Calculated properties

## ordered Sn0.5Si1.5GeC [Amm2, #38]
PET-OMAD-S (machine-learned potential) results
remark: without LO-TO splitting
highest optical phonon frequency at Γ: 721 cm^-1

## Cd6S3SeTe2 [P3m1, #156]
Stillinger-Weber (force field) results
remark: without LO-TO splitting
highest optical phonon frequency at Γ: 359 cm^-1